Simulation summary

C_Si near the 4H-SiC(0001)/Al2O3 interface, Si-face 4H-SiC (0001) with Al2O3, interface 1, site 1.0 Å inside the 4H-SiC bonded to 3 C atoms and 1 O atoms
functional: hybrid DFT (HSE06)
remark: one site in one model; one charge is only metastable; includes a wider rearrangement of the stack; this method missed its lab check; includes rebonding
optical charge-transition level from charge +1 to 0, relative to the 4H-SiC VBM: 1.61 eV
ionic relaxation energy in charge state 0 after a vertical transition from charge state +1: 1.90 eV
mass-weighted distortion ΔQ (+1/0): 11.5 amu^½ Å

(0001)-oriented SiC (4H polytype) with one OH bonded to each uppermost silicon atom, band of the bend of OH bonded to Si (5 modes per cell) at the reacting site after the step O-H* + MoO2Cl2 → O-MoO2Cl* + HCl, A_cell = 1.0 nm²
functional: r2SCAN+rVV10
remark: an idealized termination; the product may have lower forms
harmonic band position averaged over modes with intensities as weights: 984 cm-1
harmonic vibrational frequency upon H-to-D isotopic substitution: 730 cm-1

β-Ga2O3(010), fluorinated to 2.9 nm⁻² terminal and 8.7 nm⁻² bridging F, surface Ga atom (bonded to 3 F and 3 O; 1.5 Å below the adsorbate-free surface's top heavy atom) beside reacted SiMe3Cl (split into C3H9Si (on F) and Cl (on Ga)), surface concentration Γ = 0.73 nm⁻²
functional: r2SCAN ΔSCF on r2SCAN+rVV10 geometries
remark: its lab check passed, but had no case like this; the surface is metastable, as it has a lower form; other products may be lower
binding energy offset of the gallium 2p3/2 photoemission peak from the substrate's own peak: -0.12 eV
Ga 2p3/2 CLS in the initial-state approximation, relative to the substrate peak: -0.60 eV
final-state contribution to the Ga 2p3/2 core-level shift relative to the substrate peak: 0.48 eV

clean GaAs(110), surface Ga atom (bonded to 3 As, and to F of the adsorbate; 0.3 Å below the adsorbate-free surface's top heavy atom; one of 4 alike) beside reacted SF6 (split into F3S (with no bond to the surface) and 3 × F (on Ga)), surface concentration Γ = 0.74 nm⁻²
functional: r2SCAN ΔSCF on r2SCAN+rVV10 geometries
remark: its lab check passed, but had no case like this; its calibration, in a metal, may not carry over; other products may be lower
Ga 2p3/2 BE (vs. E_vac of the adsorbate-free surface, one-point calibration to experiment): 1122.20 eV

aqueous H2O2 with NH3 oxidizing the Ge-Ge bond of the germanium model cluster GeH(GeH3)(OH)-GeH3, 3 additional explicit water molecules, 1 M preassociated etchant, single-step oxidation
functional: PBE0-D3(BJ)/SMD//B3LYP-D4
remark: this method missed its lab check; the change with temperature is unreliable; ωB97M-V's barriers for Ge and SiGe are far above those from measured etch rates
log10 k (Eyring, per bond, k in s⁻¹, 80 °C, 1 M preassociated etchant): -3.4

GaN, complex formed by an As-on-N substitution and a Mn-on-Ga substitution, charge 0, spin 2, about C3v symmetry, nucleus: Ga with 4 N at 1.92 to 1.96 Å, 3.26 Å from the atom with the most spin, mean of 6 alike
functional: DD-PBE0 on HSE06 geometries
remark: the isotropic part lacks core polarization
isotropic hyperfine parameter a(⁶⁹Ga): 17.9 MHz
⁶⁹Ga anisotropic hyperfine parameter b (A∥ = a + 2b): 1.06 MHz

amorphous In-Ga-O with In:Ga = 1:1, O atom (bonded to 3 In; 2.47 Å from the defect) at interstitial H (charge -1; as H on metal; nearest metals In at 1.8 Å, In at 2.2 Å, In at 2.5 Å, Ga at 3.0 Å and Ga at 3.2 Å)
functional: DFT (r2SCAN)
remark: not checked against measurements; a learned potential made the glass; usually not the lowest form at this charge; without the cell's charged background, about 0.2 eV higher per unit of positive charge; with the core hole its sign may differ
O 1s binding energy shift in the initial-state approximation, relative to the O mean in the pristine film: -0.81 eV
initial-state O 1s core-level binding energy shift relative to the same atom in the defect-free structure: -0.54 eV

the first transition state in the aqueous cleavage of the Ga-O bond of Ga(OH)F(H2O)-OGa(OH)2(H2O) (a cluster model of Ga2O3) by HCl, 3 further explicit waters, etchant at 1 mol/L, its parts already together, a path on which the metal first binds the new group; at this point: Ga-Cl forms
functional: ωB97M-V/SMD//B3LYP-D4
Wiberg bond index of the forming Ga–Cl bond: 0.26

monoclinic HfO2, complex formed by a Ta-on-Hf substitution and a Zr-on-Hf substitution, charge -1, spin 1, about C1 symmetry, nucleus: O with 3 Hf at 2.12 to 2.24 Å and 1 Ta at 2.20 Å, 2.2 Å from the atom with the most spin
functional: r2SCAN on HSE06 geometries
remark: in a test radical the isotropic part was over 25% off the all-electron value
a_iso(¹⁷O): -2.15 MHz
anisotropic ¹⁷O hyperfine coupling constant b (A∥ = a + 2b): -2.54 MHz

α-Al2O3 (R-3c), Mo on Al's site, net spin 0 μB at charge +3 and 1 μB at charge +2
functional: hybrid DFT (HSE06)
charge-state transition level (3+/2+) referenced to the VBM: 1.44 eV
charge-state transition level (3+/2+) under the CBM: 6.68 eV

solid Cu(C7H11N2)(C6H12) (C7H11N2 has SMILES CC([NH-])=CC1=NCCC1, C6H12 has SMILES C=CC(C)(C)C), molecular lattice, space group P212121, primitive-cell Z = 4
functional: rev-vdW-DF2
remark: this method missed its lab check on differences between like compounds; this functional's sublimation energies depend on the pseudopotentials
solid-to-gas enthalpy change at 298 K: 109.4 kJ/mol

Ge-Si bond oxidation in SiGe (modeled as a Ge(OH)3-SiH3 cluster) by peracetic acid (PAA) in aqueous solution, 3 extra explicit H2O, [etchant] = 1 M, multistep oxidation, not the lowest path found
functional: r2SCAN-D4/SMD//B3LYP-D4
remark: this method missed its lab check; ωB97M-V's barriers for Ge and SiGe are far above those from measured etch rates
ΔG‡ at 25 °C (maximum rise in G from the reactants or any prior minimum): 59.8 kJ/mol

aqueous Si(OSiH3)F2-OSiH3 + OH⁻ reaction (Si–O cleavage, SiO2 cluster model), 2 extra explicit H2O, [etchant] = 1 M, associative pathway
functional: ωB97M-V/SMD//B3LYP-D4
remark: this method missed its lab check
gas-phase electronic contribution to the activation free energy at 25 °C: 37.0 kJ/mol
continuum solvation contribution to ΔG‡ at 25 °C: 28.6 kJ/mol
zero-point energy contribution to the Gibbs free energy of activation at 25 °C: -5.2 kJ/mol
thermal enthalpy term in the activation free energy at 25 °C: -1.1 kJ/mol
entropic component of the activation free energy (−TΔS, 25 °C): 1.4 kJ/mol

water attack on cluster-modeled InN (InF2(H2O)-NHIn(OH)2(H2O)) with In-N bond rupture in aqueous solution, hydrolytic cleavage in neat water with 3 additional explicit waters
functional: ωB97M-V/SMD//B3LYP-D4
remark: this method missed its lab check; the metal has fewer neighbors than in many solids, so may react far more easily than its film; the metal may hold too few waters; ωB97M-V's barriers on metals are below measured ones; forms with a further bridge, which can be much lower, were left out
ΔG‡ at 25 °C (maximum rise in G from the reactants or any prior minimum): 68.7 kJ/mol
log10 of the Eyring rate constant per bond (s⁻¹) in pure water at 25 °C: 0.8

reaction Al(CH3)2Cl* → Al(CH3)Cl* + CH3* on Al-terminated γ-TiAl(110) precovered with 7.3 Br per nm², lateral cell area: 1.37 nm²
functional: optB88-vdW//rev-vdW-DF2
remark: the same calculation in rev-vdW-DF2 missed its lab check on clean surfaces' barriers; the layer has a lower arrangement that the search missed; the barrier may be too high, as the path starts above the reactants' lowest state; the surface itself rearranges; may include a further rebuilding of the surface; any barrier to entering the layer is left out
transition-state level on the energy profile, with the gas-phase reactant as zero: -0.35 eV

gaseous InMe(AsH3), name: (arsine)(methyl)indium
functional: binary-encounter-Bethe (BEB) theory on G0W0 levels//ωB97X-D3(BJ)
remark: not checked against measurements
total EI cross section (50 eV): 13.9 Å²
total EI cross section (70 eV): 14.1 Å²
total EI cross section (100 eV): 13.3 Å²
total EI cross section (200 eV): 10.2 Å²
total EI cross section (500 eV): 5.94 Å²
total EI cross section (1000 eV): 3.61 Å²

gaseous [GaF3]2, name: gallium trifluoride dimer
functional: G0W0@ωB97X-D3(BJ)//ωB97X-D3(BJ)
remark: not checked against measurements
binding energy of the occupied level numbered 8 from the HOMO, degenerate sets counted once: 18.3 eV
binding energy of the occupied level numbered 9 from the HOMO, degenerate sets counted once: 19.6 eV
binding energy of the occupied level numbered 10 from the HOMO, degenerate sets counted once: 20.0 eV
binding energy of the occupied level numbered 11 from the HOMO, degenerate sets counted once: 29.3 eV
binding energy of the occupied level numbered 12 from the HOMO, degenerate sets counted once: 29.7 eV
binding energy of the occupied level numbered 13 from the HOMO, degenerate sets counted once: 36.9 eV

a 3-atom Nb cluster on monolayer WS2, lowest heaped or upright form
functional: r2SCAN+rVV10
smallest Nb-Nb separation within the cluster: 2.29 Å
nearest-neighbour distance to surface S: 2.52 Å
Bader net charge on the supported cluster (positive = electron-deficient): 0.91 e
Σm_Hirshfeld over the cluster atoms (spin only): 0.9 μB
adhesion energy relative to the free cluster frozen in its supported geometry (positive = bound): 2.62 eV

amorphous In-Ga oxide (In:Ga = 1:2), O atom (of a hydroxyl; neighbours Ga at 1.90 Å (which has 4 O), Ga at 1.95 Å (5 O); H at 1.002 Å; 1.0 Å from the defect) at interstitial H (charge +1; as a hydroxyl; nearest metals Ga at 2.2 Å, Ga at 2.4 Å, Ga at 2.5 Å, In at 2.9 Å and Ga at 3.3 Å), 1 eV broadening, energy scale calibrated to ZnO's measured peak
functional: LAK with a full core hole on r2SCAN geometries
remark: not checked against measurements; a learned potential made the glass
O K-edge absorption intensity at the top of peak 1 of 2 (as a cross section): 1.20 Mb
O K-edge XANES peak height (absolute cross section, 2nd of 2 peaks): 1.04 Mb

amorphous Ga-Zn-O with Ga:Zn = 1:1, O atom (bonded to 2 Ga and 1 Zn; 2.90 Å from the defect) at interstitial H (charge -1; as a hydroxyl; nearest metals Ga at 2.5 Å, Ga at 2.6 Å, Zn at 2.6 Å, Zn at 2.9 Å and Zn at 3.4 Å)
functional: LAK on r2SCAN geometries
remark: such values missed their lab check; a learned potential made the glass; metals trap two of the electrons; includes a lasting rearrangement of the glass
¹⁷O NMR quadrupolar coupling parameter C_Q: 4.12 MHz

AlCo (Pm-3m), under [100] uniaxial compressive stress
functional: DFT (r2SCAN)
remark: run without spin, though a magnetic state lies lower at the highest stress
minimum phonon frequency over q-points commensurate with a small supercell at a compressive strain of 4% (excluding acoustic modes at Γ, imaginary given as negative): 5.74 THz
minimum phonon frequency over q-points commensurate with a small supercell at a compressive strain of 6% (excluding acoustic modes at Γ, imaginary given as negative): 5.47 THz

SiH2Cl2 on the Co/Si-terminated CoSi(100) surface at an initial Si adatom coverage of 13.7 nm⁻², lateral cell area: 1.17 nm²
functional: rev-vdW-DF2
Cl–Si bond length in the adsorbate: 2.06 Å
Si–H bond length in the adsorbate: 1.48 Å

anatase TiO2, complex formed by a Mg-on-Ti substitution and a N-on-O substitution, charge 0, spin 1/2, about Cs symmetry, nucleus: Ti with 5 O at 1.77 to 2.06 Å and 1 N at 2.02 Å, 2.02 Å from the atom with the most spin
functional: r2SCAN on HSE06 geometries
remark: the sign means little, as η is near 1
⁴⁷Ti QCC: 36.8 MHz

W on Ga's site with added H near the interface of amorphous Al2O3 on β-Ga2O3(-201), 7.0 Å into β-Ga2O3 from interface 1
functional: hybrid DFT (HSE06)
remark: one site in one model; shallow levels aren't counted; the passivant doesn't stay bonded at the defect; its depth differs with its charge
equilibrium charge state for E_F at E_V of β-Ga2O3: 4 e
stable charge with the Fermi level at the CBM of β-Ga2O3: 1 e

exchange reaction TaHBr4(g) + SiH4(g) → TaH2Br3(g) + SiH3Br(g)
functional: PBE0-D3(BJ)//ωB97X-D3(BJ)
remark: not checked against measurements
ΔH‡(298 K) relative to separated reactants on the singlet surface: 73.7 kJ/mol

Si2Cl6* → 2 SiCl3* over Si-terminated TaSi2(10-12) bearing 6.5 CH3 per nm², lateral cell area: 1.53 nm²
functional: RPBE//rev-vdW-DF2
remark: the surface itself rearranges; the barrier may be too low, as DFT didn't follow the whole path
transition-state level on the energy profile, with the gas-phase reactant as zero: 2.83 eV

bare Pt(111), ordered monolayer of the phosphonic acid C6H2F5O3P (R-PO(OH)2 → RPO3H* + ½ H2, R = pentafluorophenyl)
functional: BEEF-vdW on rev-vdW-DF2 geometries
remark: not checked against measurements; a small difference, which magnifies errors; at one density or more, includes a rearrangement of the surface
reaction energy per additional molecule as coverage goes from 3.00 to 3.75 nm⁻² (negative if favourable): -1.5 eV
reaction energy per additional molecule as coverage goes from 3.75 to 4.28 nm⁻² (negative if favourable): 1.3 eV

regular C-O bond near the SiO2/4H-SiC(1-100) interface, 0.4 Å into the amorphous SiO2 from interface 1, total charge 0, reaction: C-O + HF → C-F + H-O
functional: DFT (r2SCAN)
remark: one path at one site in one model; may include a change elsewhere in the stack; not checked against measurements
relative energy of the initial state (zero: separated neutral site and HF gas molecule): -0.22 eV
E_TS relative to neutral site + HF(g): 1.64 eV
relative energy of the final state (zero: separated neutral site and HF gas molecule): 0.90 eV

reaction Co(acac)3(g) + 2 SiHCl3(g) + 21/2 H2(g) → CoSi2(s) + 2 CH3CCH(g) + 9/2 C2H4(g) + 6 HCl(g) + 6 H2O(g), acac: acetylacetonate
functional: rev-vdW-DF2
remark: this method missed its lab check, putting depositions too far uphill
reaction energy from total electronic energies: 7.34 eV
ΔG at 200 °C with each gas at 1 bar: 3.19 eV
ΔG at 300 °C with each gas at 1 bar: 2.15 eV
ΔG at 400 °C with each gas at 1 bar: 1.16 eV

bare Mo(110), band of the symmetric stretch of H bonded to Mo and Si (mixed with the antisymmetric stretch of H bonded to Mo and Si; 2 modes per cell) at the reacting site before the step SiH3* → SiH2* + H* (earlier: SiH4 dissociates at its bond to H), 1.1 nm² cell
functional: r2SCAN+rVV10
remark: not checked against measurements
out-of-plane IR intensity per cell: 20 km/mol

additional Ar atom in a-Ti37Al27C36, in one cell, at the highest saddle of the easiest endless path, with nearby atoms Ti 2.30, C 2.48, Al 2.56, Ti 2.63 Å away, without zero-point energy
functional: RPBE on rescaled r2SCAN geometries
remark: not checked against measurements; a site's energy may be too low, if the glass itself settled; a saddle's energy may be too low, if the glass itself settled; a most stable site has a host atom moved to another place, and a lower one may have been missed; an unconverged hop may be higher; for H in metallic glasses such barriers are mostly above the measured ones; a learned potential made the glass
energy barrier to diffusion E_diff: 3.01 eV

gaseous Y(OH), name: hydroxoyttrium
functional: binary-encounter-Bethe (BEB) theory on G0W0 levels//ωB97X-D3(BJ)
remark: not checked against measurements
total EI cross section (8 eV): 1.72 Å²
total EI cross section (10 eV): 3.13 Å²
total EI cross section (12 eV): 4.15 Å²
total EI cross section (15 eV): 5.49 Å²
total EI cross section (20 eV): 6.93 Å²
total EI cross section (30 eV): 8.15 Å²